Calculations on a (10-11) slab of Co6Si6Ti (space group P6/mmm, no. 191) (3.6 Å thick film) with GGA-PBEsol yield a net moment of 0.14 μB/atom.
Calculations on a (1 1 0) slab of MgMnPtRh (space group F-43m, no. 216) (6.5 Å thick film) with HSE06 hybrid DFT yield a net moment of 1.22 μB/atom.
Calculations on Mn3NSn (space group Cmcm, no. 63) with HSE06 hybrid DFT (remark: doubtful: it relaxed to a cell whose proportions differ from the given one's by over 8%) yield a net moment of 2.57 μB/atom. As measured, Mn3NSn (perovskite, Pm-3m) has a saturation moment per atom of 0.396 μB (ferromagnetic, per Mn atom).
With vdW-DF, we obtain for a sheet of Zr3VSe8 (space group R-3m) (1 layer) a net moment of 0.10 μB/atom.
With HSE06 hybrid DFT, we obtain for a (11-20) slab of F2NiPt (space group R-3m, no. 166) (7.0 Å thick film) a net moment of 0.70 μB/atom.
Calculations on a (1 1 0) slab of elpasolite CrF6NaRb2 (8.9 Å thick film) with r2SCAN+rVV10 yield a net moment of 0.30 μB/atom.
With GGA-PBEsol, we obtain for a (1 0 0) slab of Se6TlU2 (space group Immm, no. 71) (5.9 Å thick film) a net moment of 0.40 μB/atom.
Calculations on the (010) surface of MnPt5Ni6 (space group Cmmm) (5.6 Å film) with GGA-PBEsol yield a net moment of 0.63 μB/atom.
With DFT-LDA, we obtain for FeNi3 (space group P6_3/mmc, no. 194) a net moment of 1.20 μB/atom. When Fe0.25Ni0.75 (Pm-3m) is measured, the saturation moment per atom is 1.22 μB (single crystal, 300 K, atomically ordered, volume magnetization).
Calculations on a sheet of NiRe2O8 (space group P-3m1) (2 layers) with vdW-DF2 yield a net moment of 0.18 μB/atom.
Calculations on CoNi3Cu3 (space group Imm2) with r2SCAN meta-GGA yield a net moment of 0.46 μB/atom.
With WC, we obtain for a (1 0 0) slab of As2BaCrCu (space group I-4m2, no. 119) (4.1 Å thick film) a net moment of 0.60 μB/atom.
Calculations on Mo4ReS9Te (space group Cm, no. 8) with r2SCAN+D3(BJ) yield a net moment of 0.03 μB/atom.
With GGA-PBEsol, we obtain for a (110)-oriented film of Co4Cu (around 12 Å thick, {210} surface in the parent cubic setting, substitutional Ni on the outermost Co sites) a net moment of 1.21 μB/atom.
With HSE06 hybrid DFT, we obtain for a (10-11) slab of Nb4Sn2V (space group R-3m, no. 166) (8.0 Å thick film) a net moment of 0.09 μB/atom.
Calculations on a (1 0 0) slab of uranium dibismuthide (UBi2) (space group P4/nmm, no. 129) (8.8 Å thick film) with GGA-PBEsol (remark: not the ground state) yield a net moment of 0.75 μB/atom.
Calculations on a (1 0 0) slab of Ga5Mn2Ti (space group I4/mmm, no. 139) (3.8 Å thick film) with GGA-PBEsol yield a net moment of 0.75 μB/atom.
With HSE12s, we obtain for AgCuF8Ti (space group P3m1, no. 156) a net moment of 0.14 μB/atom.
With DFT-LDA, we obtain for a (1 0 1) slab of Al3Co2Zn (space group P4/mmm, no. 123) (5.5 Å thick film) a net moment of 0.00 μB/atom.
Calculations on Mn2Co3NiAu2N (space group Fmm2) with optB88-vdW yield a net moment of 1.08 μB/atom.
With r2SCAN meta-GGA, we obtain for a (1 0 0) slab of iron monoboride (FeB) (space group Cmcm, no. 63) (5.7 Å thick film) a net moment of 0.98 μB/atom.
Calculations on BaCl4Eu3H4 (space group I4mm, no. 107) with PBEsol+SOC yield a net moment of 1.74 μB/atom.
Calculations on Cl4Gd2S (space group C2/c, no. 15) with r2SCAN meta-GGA yield a net moment of 2.00 μB/atom.
With GGA-PBEsol, we obtain for a (1 1 0) slab of CoCuInSc (space group F-43m, no. 216) (4.4 Å thick film) a net moment of 0.00 μB/atom.
Calculations on a (11-20) film of NiF3 (about 10 Å thick, with Cl for the outermost F) with GGA-PBEsol yield a net moment of 0.38 μB/atom.
Calculations on a (110)-oriented film of CuIrTi4 (thickness ~8 Å, Li replacing the outermost Cu atoms) with r2SCAN meta-GGA yield a net moment of 0.34 μB/atom.
Calculations on Ni2SnU2 (space group P4/mbm, no. 127) with r2SCAN+SOC yield a net moment of 0.41 μB/atom.
Calculations on a (0001)-oriented film of CoCu4 (around 10 Å thick, {111} surface in the parent cubic setting, substitutional Ag on the outermost Cu sites) with LDA (VWN) yield a net moment of 0.30 μB/atom.
Calculations on Co4MnSn6V (space group Immm, no. 71) with GGA-PBEsol yield a net moment of 0.45 μB/atom.
With BEEF-vdW, we obtain for a (1 0 0) slab of CrFe3Ir4 (space group I4/mmm, no. 139) (9.3 Å thick film) (remark: doubtful) a net moment of 0.82 μB/atom.
Calculations on CrS6Ta2 (space group P-31m, no. 162) with r2SCAN+D3(BJ) yield a net moment of 0.22 μB/atom.
Calculations on GeSnV (space group P3_212, no. 153) with r2SCAN+rVV10 yield a net moment of 0.32 μB/atom.